compound; space group; system; functional; remark; result
monoclinic Sr6SeTe5(010); C2/m, #12; t_film = 13.9 Å; GGA-PBEsol; -; electron affinity 2.85 eV
MgTeMoO6; -; V substituting for Mo in a sheet, 1 in 4; BEEF-vdW; doubtful; work function 8.13 eV
cubic KSbF6(001); Fm-3m, #225; t_film = 13.6 Å; GGA-PBEsol; -; electron affinity 4.31 eV
Ge11Si; R3; neutral Si vacancy, 48-atom cell, Si-rich; DFT-LDA; doubtful: it includes the strain energy of another functional's geometry; formation energy 2.57 eV
MnPtCuAl; -; (110) surface slab, thickness ≈ 11 Å, Cd substituted for the outermost Al; GGA-PBEsol; -; "mean distance to the nearest neighbour 2.545 Å; height between the outermost atoms 9.176 Å; distance from a replaced site to the nearest atom of the rest of the film 2.674 Å"
monoclinic Tl2ZrSe3(010); P21/m, #11; t_film = 6.0 Å; HSE03; -; calculated band gap 1.97 eV
monoclinic Co7Ge3; C2/m, #12; -; PBEsol+DMFT; -; "largest lasting moment of a d shell in the paramagnet 0.499 μB; largest instantaneous moment of a d shell 1.484 μB; mass enhancement of the quasiparticles 1.711"
orthorhombic RuAl2(100); Fddd, #70; t_film = 8.2 Å; r²SCAN; -; "mean distance to the nearest neighbour 2.486 Å; distance between the film's outermost nuclei 7.156 Å; shortest distance between two atoms 2.430 Å"
triclinic Ga5Al3P5As3; P1, #1; silicon at the aluminum position (next to 1 As, 1 Ga and 2 P), 1/6 substitution; r²SCAN; -; substitution energy 1.38 eV
CoAlGe; P4/nmm; (100) surface, 11.7 Å film; r²SCAN; -; "density of states within about 0.2 eV of the Fermi level 0.438 states/eV per atom; spin polarisation near the Fermi level 6.81 %; largest spin moment on one atom 0.389 μB"
monoclinic Sc3Te4(110); C2/m, #12; t_film = 11.6 Å; r²SCAN; -; calculated band gap 0.00 eV
triclinic Bi4STe5; P1, #1; antimony at the tellurium position (site 5 of 5), 1/15 substitution; r2SCAN+D3(BJ)-ATM; -; substitution energy 1.10 eV
hexagonal BaMg6Au4; P-6m2, #187; -; r2SCAN+D4; -; calculated band gap 0.00 eV
orthorhombic ZrFeH; Pmma, #51; -; GGA-PBEsol; -; magnetic moment 0.32 μB/atom
cubic Sr2HgGe(110); Fm-3m, #225; t_film = 10.9 Å; HSEsol+SOC; -; electron affinity 2.75 eV
Na2SrCoO4; I-4; (100) surface, 8.5 Å film; HSE; -; ionization potential 6.29 eV
orthorhombic Zr2Co2Al(100); Immm, #71; t_film = 4.0 Å; PBEsol+DMFT; -; "largest lasting moment of a d shell in the paramagnet 0.081 μB; largest instantaneous moment of a d shell 1.417 μB; mass enhancement of the quasiparticles 1.128"
tetragonal Sc4AgZn(110); P4/mmm, #123; t_film = 6.9 Å; PET-OMat-S (machine-learned potential); -; surface energy 0.97 J/m2
orthorhombic HfSi2C3(100); Imm2, #44; t_film = 6.4 Å; r2SCAN+D3(BJ); -; surface energy 2.33 J/m2
Ba7Bi3O2; I4/mmm; -; HSE; -; density of states within about 0.4 eV of the Fermi level 0.403 states/eV per atom
orthorhombic Ba2Mg4In3Ga; C222, #21; silver at the indium position (5-fold site), 1/9 substitution; r²SCAN; -; "lattice constant a 7.090 Å; lattice constant b 6.914 Å; lattice constant c 11.78 Å; mean distance from the doped site to its 5 nearest neighbours 2.779 Å; change in volume per atom -0.917 %"
chalcopyrite CdSnAs2; -; silver at the tin position, 1/8 substitution; r²SCAN; -; "lattice constant a 6.124 Å; lattice constant c 11.98 Å; mean distance from the doped site to its 4 nearest neighbours 2.543 Å; change in volume per atom -1.091 %"
Sr6MgAg; -; (100) surface slab, ~9 Å thick ({110} of the parent tetragonal lattice), outermost Mg replaced by In; GGA-PBEsol; -; calculated band gap 0.00 eV
monoclinic MoIr5(010); C2/m, #12; t_film = 7.7 Å; r²SCAN; -; surface energy 3.31 J/m2